{"formula": "Lu2BaAs2", "sg": "I4/mmm, #139", "case": "at the lattice parameters of BaSc2As2", "xc": "DFT-PBEsol", "resistivity from phonons at 300 K (in the basal plane) [μΩ cm]": 69.48, "resistivity from phonons at 300 K (along c) [μΩ cm]": 47.97, "electron-phonon coupling constant λ": 0.547, "electrons' mean free path at 300 K [nm]": 3.631}
{"formula": "AlMoNb4", "sg": "P4/mmm, #123", "xc": "DFT-r2SCAN", "resistivity from phonons at 300 K (in the basal plane) [μΩ cm]": 18.25, "resistivity from phonons at 300 K (along c) [μΩ cm]": 45.86, "electron-phonon coupling constant λ": 0.444, "electrons' mean free path at 300 K [nm]": 6.494}
{"formula": "Ni2ScSi2", "sg": "I4/mmm, #139", "xc": "DFT-PBEsol", "resistivity from phonons at 300 K (in the basal plane) [μΩ cm]": 19.82, "resistivity from phonons at 300 K (along c) [μΩ cm]": 10.65, "electron-phonon coupling constant λ": 0.332, "electrons' mean free path at 300 K [nm]": 6.627}
{"formula": "Al3Ir2Rh", "sg": "P4/mmm, #123", "case": "at the lattice parameters of RhNi2Al3", "xc": "DFT-r2SCAN", "resistivity from phonons at 300 K (in the basal plane) [μΩ cm]": 4.317, "resistivity from phonons at 300 K (along c) [μΩ cm]": 3.950, "electron-phonon coupling constant λ": 0.125, "electrons' mean free path at 300 K [nm]": 92.95}